Simulation summary

We ran r2SCAN on tetragonal Ca<sub>2</sub>ScPt<sub>7</sub>Si<sub>3</sub> (#119) and found that its bulk modulus is 153 GPa. We ran r2SCAN on monoclinic Ag<sub>2</sub>AuGa<sub>2</sub> (#15) and found that its R at λ = 450 nm is 73 %, its R at λ = 550 nm is 71 %, its R at λ = 633 nm is 71 % and its R at λ = 650 nm is 71 %. We ran r2SCAN on monoclinic Fe<sub>2</sub>Co<sub>3</sub>Pt<sub>2</sub> (#12) and found that its mean Bader basin volume V<sub>Bader</sub> of Fe is 10.7 Å^3, its mean Bader basin volume V<sub>Bader</sub> of Co is 10.9 Å^3 and its mean Bader basin volume V<sub>Bader</sub> of Pt is 17.6 Å^3. When 6H-Ba<sub>3</sub>ZnRu<sub>2</sub>O<sub>9</sub> is calculated with r2SCAN, the computed direct band gap is 1.40 eV. We ran r²SCAN+rVV10 on K4PdP2S8 (P-1) and found that its rate of change of the band gap with pressure is -21.1 meV/GPa, its computed bandgap volume deformation potential α<sub>V</sub> is 0.41 eV, its computed V(∂E<sub>g</sub>^dir/∂V) is 0.41 eV and its bulk modulus (K) is 19.4 GPa. We ran r²SCAN+rVV10 on rhombohedral Ba<sub>4</sub>As<sub>2</sub>Cl (#166) and found that its formation enthalpy is -1.6 eV per atom. When tetragonal Sc<sub>4</sub>Co<sub>3</sub>Pd (#123) is calculated with r2SCAN (remark: metallic, and in good metals electrons carry most of the heat), the Pugh ratio (K/G) is 1.69, the longitudinal speed of sound is 5.60 km/s, the S-wave velocity V<sub>S</sub> is 3.22 km/s, the mean sound velocity v<sub>m</sub> is 3.58 km/s, the Debye temperature (Θ<sub>D</sub>) is 421 K and the theoretical minimum κ<sub>L</sub> is 1.0 W/m-K. When orthorhombic La<sub>11</sub>Ni<sub>4</sub>Al<sub>9</sub> (#65) is calculated with r2SCAN, the number of 3p electrons per aluminum atom in filled states is 2.0 and the mean energy of the filled aluminum 3p states measured from the Fermi level is -1.66 eV. When tetragonal CaAg<sub>4</sub>In<sub>4</sub> (#87) is calculated with r2SCAN, the Ag–In nearest-neighbor distance is 2.83 Å and the Ca–Ag nearest-neighbor distance is 3.18 Å. When orthorhombic Sc<sub>4</sub>TeS<sub>2</sub> (#63) is calculated with r2SCAN, the average QTAIM charge of Sc is 1.33 e, the average QTAIM charge of Te is -1.69 e and the average QTAIM charge of S is -1.82 e. When tetragonal BaAg<sub>2</sub>BiSb (#129) is calculated with r²SCAN+rVV10, the average QTAIM charge of Ba is 1.32 e, the average QTAIM charge of Ag is -0.24 e, the average QTAIM charge of Bi is -0.22 e and the average QTAIM charge of Sb is -0.61 e. We ran r²SCAN+rVV10 on KAgScCl5 (C2/c) and found that its volume per atom is 26 Å3/atom. When tetragonal FeRh<sub>4</sub>Zn<sub>2</sub>Si (#123) is calculated with r2SCAN, the principal EFG component V<sub>zz</sub> at the Fe site is 1.27 ×10²¹ V/m², the quadrupole asymmetry parameter for iron is 0.00, the principal EFG component V<sub>zz</sub> at the Rh site is 1.15 ×10²¹ V/m², the quadrupole asymmetry parameter for rhodium is 0.24, the principal EFG component V<sub>zz</sub> at the Si site is 0.06 ×10²¹ V/m² and the quadrupole asymmetry parameter for silicon is 0.00. We ran r2SCAN on hexagonal La<sub>2</sub>PdAuGe<sub>2</sub> (#187) and found that its interband ε<sub>2</sub> at 0.5 eV is 24, its interband ε<sub>2</sub> at 0.75 eV is 47, its interband ε<sub>2</sub> at 1 eV is 40, its interband ε<sub>2</sub> at 1.25 eV is 36, its interband ε<sub>2</sub> at 1.5 eV is 21 and its interband ε<sub>2</sub> at 2 eV is 7.8. We ran r2SCAN on hexagonal YFe<sub>6</sub>Ge<sub>6</sub> (#191) and found that its formation enthalpy is -0.2 eV per atom. We ran r²SCAN+rVV10 on triclinic Cu<sub>2</sub>PS<sub>5</sub> (#1) and found that its single-crystal elastic constant C24 is -5.9 GPa, its single-crystal elastic constant C25 is -1.9 GPa, its single-crystal elastic constant C26 is -5.8 GPa, its single-crystal elastic constant C34 is -10.7 GPa, its single-crystal elastic constant C35 is -15.9 GPa and its single-crystal elastic constant C36 is 0.0 GPa. We ran r2SCAN on LuRu4B4 (I41/acd) and found that its plasma frequency is 2.09 eV, its rms Fermi velocity ⟨v_F²⟩^(1/2) is 1.54 ×10⁵ m/s, its product of resistivity and mean free path is 18.5 ×10⁻¹⁶ Ω m², its plasma frequency along the direction where it is lowest is 1.80 eV, its ħω_p (max) is 2.22 eV and its ρ<sub>0λ</sub> along the best axis is 16.6 ×10⁻¹⁶ Ω m². We ran r2SCAN on ThB4 (P4/mbm) (remark: metallic, and in good metals electrons carry most of the heat) and found that its κ<sub>el</sub> at 300 K from the Wiedemann–Franz relation is 75 W/m-K, its Pugh ratio (K/G) is 1.09, its longitudinal speed of sound is 7.34 km/s, its S-wave velocity V<sub>S</sub> is 4.71 km/s, its mean sound velocity v<sub>m</sub> is 5.18 km/s, its Debye temperature (Θ<sub>D</sub>) is 696 K and its theoretical minimum κ<sub>L</sub> is 1.9 W/m-K. We ran r2SCAN on Al2Au2Ce (P4/nmm) and found that its modulus of elasticity in shear is 40.9 GPa, its Young's modulus is 108 GPa, its Poisson ratio (ν) is 0.32, its mass per unit volume is 9.57 g cm⁻³, its bulk modulus (K) is 101 GPa and its A<sub>U</sub> is 0.40. We ran r2SCAN on orthorhombic Sr<sub>3</sub>Ga<sub>2</sub>SnSi (#44) and found that its single-crystal elastic constant C11 is 105 GPa, its single-crystal elastic constant C12 is 17.7 GPa, its single-crystal elastic constant C13 is 22.1 GPa, its single-crystal elastic constant C22 is 78.1 GPa, its single-crystal elastic constant C23 is 20.4 GPa and its single-crystal elastic constant C33 is 89.5 GPa. When rhombohedral Mg<sub>5</sub>Ta<sub>3</sub>N<sub>8</sub> (#166) is calculated with r2SCAN, the plasma frequency is 3.31 eV, the rms Fermi velocity ⟨v_F²⟩^(1/2) is 5.31 ×10⁵ m/s, the product of resistivity and mean free path is 24.2 ×10⁻¹⁶ Ω m², the plasma frequency along the direction where it is lowest is 2.69 eV, the ħω_p (max) is 3.59 eV and the ρ<sub>0λ</sub> along the best axis is 21.5 ×10⁻¹⁶ Ω m². We ran r2SCAN on orthorhombic Co<sub>3</sub>RhPd (#63) and found that its formation enthalpy is 0.1 eV per atom. We ran r2SCAN on tetragonal Ni<sub>9</sub>InGe<sub>2</sub> (#123) and found that its modulus of elasticity in shear is 86.8 GPa, its Young's modulus is 227 GPa, its Poisson ratio (ν) is 0.31, its mass per unit volume is 9.44 g cm⁻³, its bulk modulus (K) is 198 GPa and its A<sub>U</sub> is 0.42. When Ta2WTe4Se2 (P3m1) is calculated with r²SCAN+rVV10, the Fermi-level density of states g(E<sub>F</sub>) in the presence of SOC is 0.53 per eV per atom. We ran r2SCAN on orthorhombic TiZnSn (#38) and found that its plasma frequency is 3.70 eV, its rms Fermi velocity ⟨v_F²⟩^(1/2) is 4.63 ×10⁵ m/s, its product of resistivity and mean free path is 17.9 ×10⁻¹⁶ Ω m², its plasma frequency along the direction where it is lowest is 3.25 eV, its ħω_p (max) is 4.09 eV and its ρ<sub>0λ</sub> along the best axis is 14.9 ×10⁻¹⁶ Ω m². We ran r2SCAN on orthorhombic La<sub>3</sub>NiGa<sub>10</sub> (#47) and found that its resistivity–mean free path product along the worst axis is 70.7 ×10⁻¹⁶ Ω m². We ran r2SCAN on cubic Y<sub>12</sub>Pd<sub>6</sub>In (#204) and found that its R at λ = 450 nm is 55 %, its R at λ = 550 nm is 54 %, its R at λ = 633 nm is 56 % and its R at λ = 650 nm is 56 %. When monoclinic TlICl<sub>5</sub> (#15) is calculated with r²SCAN+rVV10, the number of 6s electrons per thallium atom in filled states is 1.5, the mean energy of the filled thallium 6s states measured from the Fermi level is -4.50 eV, the number of 6p electrons per thallium atom in filled states is 1.1, the number of 5p electrons per iodine atom in filled states is 3.9, the number of 3p electrons per chlorine atom in filled states is 5.3 and the mean energy of the filled chlorine 3p states measured from the Fermi level is -2.45 eV. When triclinic C<sub>12</sub>H<sub>12</sub>N<sub>6</sub>O<sub>4</sub> (#2) is calculated with r²SCAN+rVV10, the number of 2p electrons per carbon atom in filled states is 2.7, the mean energy of the filled carbon 2p states measured from the valence band edge is -4.73 eV, the number of 1s electrons per hydrogen atom in filled states is 0.7, the mean energy of the filled hydrogen 1s states measured from the valence band edge is -5.00 eV, the number of 2p electrons per oxygen atom in filled states is 4.5 and the mean energy of the filled oxygen 2p states measured from the valence band edge is -3.41 eV. When monoclinic RbScCr<sub>2</sub>O<sub>8</sub> (#12) is calculated with r2SCAN, the CBM effective mass is 1.80 m_0. When monoclinic Mg<sub>2</sub>CrTaN<sub>4</sub> (#10) is calculated with r2SCAN, the cohesive energy with SOC is 5.40 eV per atom. When tetragonal YTaFe (#129) is calculated with r2SCAN, the number of 4d electrons per yttrium atom in filled states is 2.1, the mean energy of the filled yttrium 4d states measured from the Fermi level is -1.66 eV, the number of 5d electrons per tantalum atom in filled states is 4.1, the mean energy of the filled tantalum 5d states measured from the Fermi level is -2.09 eV, the number of 3d electrons per iron atom in filled states is 6.9 and the mean energy of the filled iron 3d states measured from the Fermi level is -1.86 eV.